Si(111):H with one H per top Si, etch step (*Si)2SiF2 + HF(g) + NH3(g) → (*Si)SiF3 + *SiH + NH3(g) (HF breaking the Si-Si back bond, with NH3 as the proton's relay; once the site has reacted with 1 HF), 1.15 nm² surface cell; ωB97M-V//r²SCAN+rVV10 with a CCSD(T) cluster correction (remark: not checked against measurements); co-adsorption energy of both molecules before reaction (negative if bound) -0.84 eV; energy of the separated products relative to the separated reactants -1.27 eV; energy change from the separated reactants to the products as adsorbed, desorption not included -1.49 eV; product desorption energy 0.23 eV
bare Si0.5Ge0.5(100), with buckled dimers (p(2×2)), reaction Si2H6 → SiH3* + SiH3*, 1.22 nm² cell; r²SCAN+rVV10 (remark: this method missed its lab check on barriers; a lower path may exist; one random arrangement of the alloy); ETS − EIS, with the adsorbed state as initial state (IS) 0.71 eV; apparent activation energy relative to the separated reactants 0.09 eV
additional N atom in a-TiSi, arithmetic mean over the sampled cells, lowest-energy position; r²SCAN (remark: a learned potential made the glass); distance from N to the nearest host atom 1.83 Å; coordination number of N 6
a-Si₂N₂O with NH₂, OH and NH surface densities of 1.7, 3.4 and 3.4 nm⁻², reaction O-[C3H9Si]* + MoCl5 → O-MoCl4* + [C3H9Si]Cl at a full inhibitor layer of (dimethylamino)trimethylsilane (bound by SiMe3(NMe2) + H* → SiC3H9* + C2H7N; 2.5 per nm²), less one molecule per cell,, 1.18 nm² slab cell, gas phase at 10 Pa; transition-state theory on optB88-vdW//r²SCAN+rVV10 (remark: not checked against measurements; its edge-sharing tetrahedra may be unusually reactive; one patch of a glass that a learned potential made; the slab has a lower form; with estimated vibrations); log10 of the rate constant from the adsorbed state in s⁻¹ at 400 °C -7.2